PBEsol+U gives CuNiRhF6 (space group P42nm) (remark: without LO-TO splitting) an ω_max(Γ) of 550 cm-1.
DFT (r2SCAN) gives Ga₂O₈SbTa (space group Cmmm, orthorhombic) a static relative permittivity of 23.5.
DFT (r2SCAN) predicts that CaO₈V₂Zr (space group I-4m2, tetragonal) has a stiffness coefficient c11 of 262 GPa, a stiffness coefficient c12 of 54.9 GPa, a stiffness coefficient c13 of 91.6 GPa, a stiffness coefficient c33 of 351 GPa, a stiffness coefficient c44 of 48.3 GPa and a stiffness coefficient c66 of 22.1 GPa.
DFT (r2SCAN) predicts that CuAlTeS (space group Cc) (at 300 K) has a phonon thermal conductivity along the a axis of 6.6 W/(m K), a κL along b of 6.1 W/(m K) and a lattice thermal conductivity along the c axis of 7.6 W/(m K).
DFT (r2SCAN) predicts that BiCuO₃ (space group Pnma, orthorhombic) has an rms displacement of O along the a axis at 298 K of 0.100 angstrom, an rms displacement of O along the b axis at 298 K of 0.103 angstrom and an O c-axis RMS displacement at 298 K of 0.121 angstrom.
DFT (r2SCAN) predicts that CaO₆Sn₂Sr (space group Pmc2₁, orthorhombic) has a maximum e33 over all directions of 0.18 C m⁻², a piezoelectric coefficient d33 maximized over crystal orientation of 0.9 pC/N, a highest shear-mode piezoelectric charge coefficient of 2.2 pC/N, a magnitude of the hydrostatic piezoelectric strain constant of 0.1 pC/N, a largest longitudinal open-circuit electric field per unit uniaxial stress of 6.2 mV m/N and a square of the maximum thickness-mode electromechanical coupling factor of 0.1 %.
DFT (r2SCAN) gives Cu2SiS3 (space group Cmc21) a Fröhlich effective mass for holes of 0.82 m₀ and an electron effective mass in the Fröhlich model of 0.60 m₀.
DFT (r2SCAN) gives B₆BrCs₃H₁₂Se₄ (space group P6₃mc, hexagonal) (remark: signs depend on the cell's orientation) a second-order non-linear optical coefficient d33 of 1.18 pm/V and a second-order non-linear optical coefficient d31 of -0.07 pm/V.
HSE06 + spin-orbit coupling gives Ba4Zr3S10 (space group I4/mmm) an intrinsic σ/τ at 600 K of 0.00014 ×10¹⁸ per Ω m s and an intrinsic σ/τ at 900 K of 0.011 ×10¹⁸ per Ω m s.
r2SCAN + spin-orbit coupling gives conduction-band electrons in HfMgN₄Sc₂ (space group P2/m, monoclinic) (remark: The undoped crystal's own electrons and holes change the coefficient by 10 μV/K or more up to 10¹⁸ per cm³ at 300 K, up to 10¹⁹ at 600 K and up to 10²⁰ at 900 K, and the second set's often at heavier doping and lower temperature too. Those values hang on the gap, and on giving electrons and holes the same relaxation time. r2SCAN usually makes a gap too narrow. HSE06 gives these bands a gap of 0.72 eV) a thermoelectric power (TEP) at 900 K with doping of 1e+18 per cubic centimetre of -89 μV/K, a thermoelectric power (TEP) at 900 K with doping of 1e+19 per cubic centimetre of -114 μV/K and a thermoelectric power (TEP) at 900 K with doping of 1e+20 per cubic centimetre of -152 μV/K.
DFT (r2SCAN) gives Sr2ZnPN (space group P21/m) (at 600 K) a lattice heat conductivity of 2.2 W/(m K), a lattice thermal conductivity without isotope scattering of 2.2 W/(m K), a κ_lat (grain size 100 nm) of 1.7 W/(m K), a lattice heat diffusivity of 1.2 mm²/s, an isochoric heat capacity Cv of 1.86 MJ/(m³ K) and a heat-capacity-weighted anharmonic linewidth-to-frequency ratio in percent of 3.8.
DFT (r2SCAN) predicts that Ru₂Si (space group Pnma, orthorhombic) has a superconducting Tc for a Coulomb pseudopotential of 0.10 of 1.6 K and a superconducting Tc for a Coulomb pseudopotential of 0.16 of 0.36 K.
DFT (r2SCAN) gives Rb2NbF6 (space group P-3m1) a Rb root mean square displacement (1D RMSD) at 298 K of 0.138 angstrom, a Nb root mean square displacement (1D RMSD) at 298 K of 0.109 angstrom and a F root mean square displacement (1D RMSD) at 298 K of 0.165 angstrom.
r2SCAN + spin-orbit coupling gives conduction-band electrons in sodalite-type Al₆Ca₄O₁₂S (space group I-43m, cubic) a thermoelectric power (TEP) at room temperature with doping of 1e+18 per cubic centimetre of -389 μV/K, a thermoelectric power (TEP) at room temperature with doping of 1e+19 per cubic centimetre of -200 μV/K and a thermoelectric power (TEP) at room temperature with doping of 1e+20 per cubic centimetre of -62 μV/K.
r2SCAN + spin-orbit coupling predicts that conduction-band electrons in Cu₂MgSnTe₄ (space group I-4, tetragonal) (remark: The undoped crystal's own electrons and holes change the coefficient by 10 μV/K or more up to 10¹⁹ per cm³ at 300 K, up to 10¹⁹ at 600 K and up to 10²⁰ at 900 K, and the second set's often at heavier doping and lower temperature too. Those values hang on the gap, and on giving electrons and holes the same relaxation time. r2SCAN usually makes a gap too narrow. HSE06 gives these bands a gap of 0.54 eV) has a peak thermoelectric power factor per relaxation time at 600 K for a thermopower magnitude of 100 μV/K or more of 13 ×10¹⁰ W/(m K² s) and a peak thermoelectric power factor per relaxation time at 900 K for a thermopower magnitude of 100 μV/K or more of 26 ×10¹⁰ W/(m K² s).
r2SCAN+U predicts that CoAl4B2O10 (space group P21/c) (at 300 K) has a 50% quantile of the κL-weighted phonon frequency distribution of 113 cm-1 and a 90% quantile of the κL-weighted phonon frequency distribution of 281 cm-1.